Simulation summary

m-hafnium dioxide, Si–S complex (Si_Hf–S_O), charge -1, spin 1/2, on the O site with 4 Hf at a mean 2.20 Å, about C1 symmetry, nucleus: O with 1 Si at 1.66 Å and 2 Hf at 2.10 to 2.19 Å, 1.66 Å from the atom with the most spin; PBEsol on HSE06 geometries (remark: this charge is never the stable one); a_iso(¹⁷O) -45.3 MHz; anisotropic ¹⁷O hyperfine coupling constant b (A∥ = a + 2b) -3.77 MHz; electric quadrupole interaction constant eQV_zz/h of O-17 -3.07 MHz; spin density integrated over the atom's Voronoi cell 0.031 electrons